Computed values

anatase-phase TiO2 in which 1 B and 1 Ta replace Ti atoms in a cell of 16 formula units, lowest arrangement found, stress-free, space group P1, the ideal anatase cell's axes a ≤ b by PBEsol on r2SCAN+rVV10 geometries (remark: not checked against measurements) → site-averaged aa component of the Ti Born effective charge tensor 6.23 e, average Ti Born charge Z* parallel to b 6.38 e, site-averaged BEC of Ti along c 5.59 e, site-averaged aa component of the Ta Born effective charge tensor 6.87 e, average Ta Born charge Z* parallel to b 8.38 e, site-averaged BEC of Ta along c 6.55 e
step HBr* → Br* + H* on the Si-terminated NbSi2(10-12) surface with a Br precoverage of 6.5 nm⁻², 1.53 nm² cell by RPBE//rev-vdW-DF2 (remark: the surface itself rearranges; the clean surface's value is doubtful) → difference in gas-referenced transition-state energy between the covered and clean surfaces (covered − clean) 0.96 eV
β-ZrF4(100), ligand transfer F* + HBr → Br* + HF, which hands Br to a top Zr atom (originally bonded to 6 F), 1.54 nm² cell by r2SCAN+rVV10 (remark: this method missed its lab check on barriers; a barrierless path may exist) → energy barrier from the adsorbed state 0.58 eV, ETS − E_separated reactants -0.06 eV, transition-state energy relative to the adsorbed products 0.24 eV
a-InGaZnO4 model prepared by cooling at 3 K/ps, O atom (bonded to 3 In and 1 Zn; 3.88 Å from the defect) at an O vacancy (charge +2; the missing O was bonded to 1 Ga and 2 Zn; nearest metals Zn at 2.2 Å, Ga at 2.7 Å, Zn at 2.8 Å, Zn at 3.0 Å and Ga at 3.5 Å) by HSE06 on r2SCAN geometries (remark: such values missed their lab check; a learned potential made the glass; includes a lasting rearrangement of the glass; the sign means little, as η is near 1) → ¹⁷O quadrupole coupling constant (C_Q) 1.77 MHz
monoclinic zirconium oxide, Ti-Sc pair (Ti_{Zr}–Sc_{Zr}), charge 0, spin 1/2, about C1 symmetry, nucleus: O with 2 Zr at 2.18 to 2.26 Å and 1 Sc at 2.19 Å, with the most spin by r2SCAN on HSE06 geometries (remark: a lower, rearranged state exists) → ¹⁷O quadrupolar coupling constant CQ -12.2 MHz, net unpaired spin inside the atomic Voronoi polyhedron 0.706 electrons
Ru(0001) (clean surface), ordered monolayer of the phosphonic acid C6H6F9O3P (R-PO(OH)2 → RPO3H* + ½ H2, R = 1H,1H,2H,2H-perfluorohexyl), 3.17 molecules per nm², 2 per cell by optB88-vdW on rev-vdW-DF2 geometries (remark: this kind of calculation missed its lab check; such changes were mostly too negative; noisy by about 0.05 eV) → work-function modification Δϕ due to the coating -0.41 eV
ruthenium monosilicide (RuSi) (Pm-3m), vacancy-mediated migration of Ti, on Ru's site, paired with a vacancy of Ru by r2SCAN (remark: this method missed its lab check; an upper bound; sensitive to the numerical settings) → Q at fixed vacancy concentration 3.64 eV
chlorinated monoclinic HfO2(-111), with 2.3 terminal Cl and 6.9 bridging Cl per nm², one impact of a neutral 50 eV Ar atom, incident along the normal, on a line that passes 0.48 Å from Cl 1.1 Å above the top and 1.72 Å from Hf 0.6 Å below the top, slab at 0 K, depths below the host's highest atom, negative above it by r2SCAN molecular dynamics (remark: one trajectory, not a mean) → potential energy change ΔV at 0.8 fs along the trajectory -0.03 eV, potential energy change ΔV at 5 fs along the trajectory 0.05 eV, potential energy change ΔV at 9.2 fs along the trajectory 1.06 eV, potential energy change ΔV at 13.5 fs along the trajectory 7.28 eV, potential energy change ΔV at 18.6 fs along the trajectory 22.08 eV, potential energy change ΔV at 27.7 fs along the trajectory 10.12 eV